{"formula": "Al2CO", "sg": "P-4m2", "case": "+4.5% biaxial strain in the (001) plane", "xc": "DFT-PBEsol", "calculated smallest direct gap [eV]": 1.643}
{"formula": "BiLu2O8P", "sg": "C2", "xc": "BLYP", "calculated smallest direct gap [eV]": 1.591}
{"formula": "AuNCO", "sg": "Cmcm", "case": "on the lattice of AgNCO", "xc": "GW (G0W0@PBE)", "calculated smallest direct gap [eV]": 1.835}
{"formula": "zinc-blende ZnSe", "sg": "F-43m", "case": "-0.5% uniaxial strain along [110]", "xc": "WC+SOC", "calculated smallest direct gap [eV]": 1.007, "experiment": "unstrained ZnSe (F-43m): band gap 2.71 eV (298 K)"}
{"formula": "Cd3HgSe4", "sg": "R3m", "xc": "DFT-r2SCAN", "calculated smallest direct gap [eV]": 0.419}
{"formula": "Cs2HgGeSe4", "sg": "I-42m", "case": "-2.4% uniaxial strain along [110]", "xc": "r2SCAN50+SOC", "calculated smallest direct gap [eV]": 4.707}
{"formula": "Cs2SF4Cl2", "sg": "I4/m", "case": "on the lattice of Cs2SeF4Cl2", "xc": "DFT-r2SCAN", "calculated smallest direct gap [eV]": 2.372}
{"formula": "GaPSSi", "sg": "P3m1", "xc": "r2SCAN+D3(BJ)", "calculated smallest direct gap [eV]": 2.336}